Formula  System  Theory  Remark  Energy change on dissociation at 0 K [eV]
gas-phase dissociation SiMe(OH)2⁺ → Si(OH)2 + CH3⁺  -  ωB97M-V//ωB97X-D3(BJ)  not checked against measurements  5.13
dissociation of AgCl(CO)⁺ into AgCl⁺ and CO in the gas phase  -  ωB97M-V//ωB97X-D3(BJ)  not checked against measurements  1.05
gas-phase dissociation Zr(NH2)2(NMe2)2⁻ → Zr(NH2)(NMe2)2 + NH2⁻  -  ωB97M-V//ωB97X-D3(BJ)  not checked against measurements; more diffuse functions might bind the anion more; the ion is at best metastable  3.10
dissociation of Ni(CO)2(OH2)⁺ into Ni(CO)(OH2)⁺ and CO in the gas phase  -  ωB97M-V//ωB97X-D3(BJ)  not checked against measurements; unsure, as CCSD(T) disagrees; the double hybrid and the other functionals disagree  0.91
gas-phase dissociation GeH3Et⁺ → GeH2Et + H⁺  -  ωB97M-V//ωB97X-D3(BJ)  not checked against measurements  7.64
WHCl5⁻(g) → WHCl4(g) + Cl⁻(g)  -  ωB97M-V//ωB97X-D3(BJ)  not checked against measurements  2.45
MoCl2⁻ + CO dissociation channel of gas-phase MoCl2(CO)⁻  -  ωB97M-V//ωB97X-D3(BJ)  not checked against measurements  1.02
the gas-phase dissociation Mo(NtBu)(NMe2)2⁺ → Mo(NMe2)2 + NtBu⁺ (rearranged)  -  ωB97M-V//ωB97X-D3(BJ)  not checked against measurements  4.92
breakup of the free negative ion RhBr(CO)3⁻ into Rh(CO)3⁻ and Br fragments  -  ωB97M-V//ωB97X-D3(BJ)  not checked against measurements  2.54
the gas-phase dissociation Sc(SiH3)Cl2⁻ → Sc(SiH3)Cl⁻ + Cl  -  ωB97M-V//ωB97X-D3(BJ)  not checked against measurements; spin-contaminated  5.63
gas-phase dissociation InMe2(iBu)⁺ → InMe2 + iBu⁺ (rearranged)  -  ωB97M-V//ωB97X-D3(BJ)  not checked against measurements  1.39
the gas-phase dissociation SbBr⁻ → Sb + Br⁻  -  ωB97M-V//ωB97X-D3(BJ)  not checked against measurements  0.96
the gas-phase dissociation GeMeF2⁺ → GeMeF⁺ + F  -  ωB97M-V//ωB97X-D3(BJ)  not checked against measurements  4.57
the gas-phase dissociation AlMe(NCO)⁻ → Al(NCO)⁻ + CH3  -  ωB97M-V//ωB97X-D3(BJ)  not checked against measurements  2.91
breakup of the free negative ion WCl3(NH2)⁻ into WCl2(NH2)⁻ and Cl fragments  -  ωB97M-V//ωB97X-D3(BJ)  not checked against measurements; a ground state's spin is unsure  4.75
breakup of the free negative ion HfF2(OH)2⁻ into HfF(OH)2⁻ and F fragments  -  ωB97M-V//ωB97X-D3(BJ)  not checked against measurements; the ion is at best metastable; a dipole-bound anion wouldn't show in this basis  5.98
fragmentation of gaseous C2H⁺ to CH⁺ and a neutral C atom  parent molecule: ethynyl radical  ωB97M-V//ωB97X-D3(BJ)  not checked against measurements  6.69
the gas-phase dissociation GaCl2(dmae)⁺ → GaCl(dmae) + Cl⁺  dmae: 2-dimethylaminoethoxo  ωB97M-V//ωB97X-D3(BJ)  not checked against measurements  8.50
the gas-phase dissociation InMe2I⁻ → InMe2⁻ + I  -  ωB97M-V//ωB97X-D3(BJ)  not checked against measurements  2.88
gas-phase dissociation CrO2HEt⁺ (rearranged) → Cr(O)HEt⁺ (rearranged) + O  -  ωB97M-V//ωB97X-D3(BJ)  not checked against measurements; unsure, as CCSD(T) disagrees; the double hybrid and the other functionals disagree  4.28
CH2⁻ + OH dissociation channel of gas-phase CH2OH⁻  parent molecule: hydroxymethyl radical  ωB97M-V//ωB97X-D3(BJ)  not checked against measurements; the ion is at best metastable  3.69
the gas-phase dissociation MoCl3(OtBu)⁻ → MoCl2(OtBu) + Cl⁻  -  ωB97M-V//ωB97X-D3(BJ)  not checked against measurements  2.14
gas-phase dissociation Sb(NMe2)⁺ → Sb + NMe2⁺  -  ωB97M-V//ωB97X-D3(BJ)  not checked against measurements; a ground state's spin is unsure; the ion is taken intact, though it has a lower isomer  3.85
gas-phase dissociation MoCpH(CO)3⁻ (rearranged) → MoH(CO)3 + Cp⁻  -  ωB97M-V//ωB97X-D3(BJ)  not checked against measurements; far from the other functionals  3.39
gas-phase dissociation InCpCl2⁻ (rearranged) → InCpCl + Cl⁻  -  ωB97M-V//ωB97X-D3(BJ)  not checked against measurements  2.08
gas-phase dissociation BMe2(PH3)⁺ → BMe(PH3) + CH3⁺  -  ωB97M-V//ωB97X-D3(BJ)  not checked against measurements; a ground state's spin is unsure  8.26
the gas-phase dissociation GaH2(NiPr2)⁺ → GaH2⁺ + NiPr2  -  ωB97M-V//ωB97X-D3(BJ)  not checked against measurements  2.89
reaction RuCl3Br⁺(g) → RuCl2Br(g) + Cl⁺(g)  -  ωB97M-V//ωB97X-D3(BJ)  not checked against measurements  5.71
breakup of the free negative ion TiCl3(NH3)⁻ into TiCl2(NH3)⁻ and Cl fragments  -  ωB97M-V//ωB97X-D3(BJ)  not checked against measurements; a ground state's spin is unsure; spin-contaminated  5.53
reaction IrH2F⁺(g) → IrHF(g) + H⁺(g)  -  ωB97M-V//ωB97X-D3(BJ)  not checked against measurements; a ground state's spin is unsure  7.06
gas-phase dissociation n-C3F7I⁻ → CF3CFCF2I⁻ (as loosely held pieces) + F  parent molecule: heptafluoro-1-iodopropane  ωB97M-V//ωB97X-D3(BJ)  not checked against measurements  2.79
gas-phase dissociation of the weakly bound complex CH2FCl⁻ into CHFCl and H⁻  -  ωB97M-V//ωB97X-D3(BJ)  not checked against measurements  3.72